Calculated properties

Sn$_4$Ir$_4$In$_2$Ca, (001)-cut slab, about 14 Å thick (on the ordered crystal's own axes), with Ga for the outermost Sn
functional: r²SCAN
work function: 4.49 eV

tetragonal AgRh$_2$Sc$_3$ (P4/mmm, no. 123)
functional: PET-OMat-S (machine-learned potential)
softest optical mode frequency at q = 0 (negative if unstable): 74.54 cm-1

RuIrO4 (I41md)
functional: HISS
calculated band gap E$_g$: 0.00 eV

orthorhombic IrMo$_3$Ta$_4$ (Pmmm, no. 47), point defect Va$_{\mathrm{Mo}}^{×}$ (8-fold site), 32-atom cell, from the pure elements
functional: MACE-MPA-0 (machine-learned potential)
defect formation energy: 3.20 eV

hexagonal Sn$_2$FeY$_6$ (P$\bar{6}$2m, no. 189), (10$\bar{1}$0) surface plane, 20.9 Å film
functional: vdW-DF2
average DOS within approximately ±0.2 eV of the Fermi level: 0.945 states/eV per atom
degree of spin polarisation around E$_F$: -2.01 %
max. atomic spin moment m$_s$: 1.606 μ_B

hexagonal YFrO$_2$ (P6$_3$/mmc, no. 194), (11$\bar{2}$0) surface plane, 5.3 Å film
functional: r²SCAN
electron affinity χ: 1.04 eV

orthorhombic Zn$_3$HgS$_4$ (Amm2, no. 38)
functional: WC
B$_0$: 83 GPa

Al6PAs5 (P-4m2), neutral As-on-Al antisite (site 2 of 3), 48-atom cell
functional: B1WC
calculated widest gap in the density of states around E$_F$: 0.440 eV
calculated E$_{gap}$ (HOMO-LUMO): 0.440 eV

rhombohedral NiPtHf$_2$Si$_2$ (R3m, no. 160)
functional: LDA
m$_e$*: 1.13 m_0

triclinic AlGa$_3$La$_3$ (P$\bar{1}$, no. 2)
functional: PBEsol
average DOS within approximately ±0.4 eV of the Fermi level: 0.635 states/eV per atom

Ti3MoRh2 (P-3m1), (10-10) surface, 7.5 Å film
functional: r²SCAN
specific surface energy: 2.68 J m-2

cubic Al$_2$AgCo (Fm$\bar{3}$m, no. 225)
functional: HSE06
average DOS within approximately ±0.2 eV of the Fermi level: 0.393 states/eV per atom
Fermi velocity averaged over the Fermi surface: 8.109 10⁵ m/s

rhombohedral Y$_8$Sb$_3$PTe$_4$ (R$\bar{3}$m, no. 166), point defect Pb$_{\mathrm{Sb}}$, 1 in 6
functional: BEEF-vdW
remark: doubtful: it includes the strain energy of another functional's geometry
substitutional energy: 1.39 eV

phi-AgIn2 (I4/mcm), Sc substituting for Ag, 1 in 8
functional: r²SCAN
average DOS within approximately ±0.4 eV of the Fermi level: 0.419 states/eV per atom

tetragonal Al$_2$MnFe (P4/mmm, no. 123), point defect Fe$_{\mathrm{Mn}}^{×}$, 32-atom cell, from the pure elements
functional: r2SCAN+rVV10
remark: doubtful: it relaxed to a cell whose proportions differ from the given one's by over 8%
defect formation energy: -0.28 eV

tetragonal Ba$_2$GeTe$_2$F$_2$ (P$\bar{4}$m2, no. 115), point defect Va$_{\mathrm{F}}^{×}$ (site 1 of 2), 28-atom cell, from the pure elements
functional: SevenNet-0 (machine-learned potential)
defect formation energy: 4.73 eV

cubic MoW$_2$Nb (Fm$\bar{3}$m, no. 225), point defect Ta$_{\mathrm{Nb}}$, 25% Ta
functional: r²SCAN
lattice constant a: 6.382 angstrom
average of the 8 shortest interatomic distances from the doping site: 2.766 angstrom
change in average atomic volume: -0.028 %

Ni2SnTe2 (P63/mmc)
functional: rev-vdW-DF2
atomic volume: 20.7 Å³ per atom

monoclinic SnGaAu$_3$ (P2$_1$/m, no. 11), (100) surface plane, 10.9 Å film
functional: HSE06
work function: 4.55 eV

tetragonal AuAgRb$_2$H$_6$ (I4/mmm, no. 139), point defect Va$_{\mathrm{Ag}}^{×}$, 40-atom cell
functional: r²SCAN
average nearest-neighbor outward relaxation at the defect site: 0.862 angstrom
maximum host-atom displacement: 0.862 angstrom

cubic cesium hexabromouranate(IV) (Fm$\bar{3}$m, no. 225), (111) surface plane, 6.4 Å film
functional: MGGAC
ionization potential: 6.05 eV

tetragonal MnRb$_2$Br$_4$ (I4/mmm, no. 139), point defect S$_{\mathrm{Br}}$ (next to 1 Mn), 1 in 16
functional: r2SCAN+rVV10
total spin magnetic moment of the cell: 1 μ_B
max. atomic spin moment m$_s$: 4.519 μ_B

Pt3Ni4 (R3m), (11-20) surface, 6.6 Å film
functional: PBEsol
average DOS within approximately ±0.2 eV of the Fermi level: 1.703 states/eV per atom
degree of spin polarisation around E$_F$: -54.29 %
max. atomic spin moment m$_s$: 0.887 μ_B

rhombohedral LaSrAsS (R3m, no. 160)
functional: PBEsol
remark: doubtful
mean electronic dielectric constant ε$_∞$: 9.843
n$_∞$ (orientational average): 3.137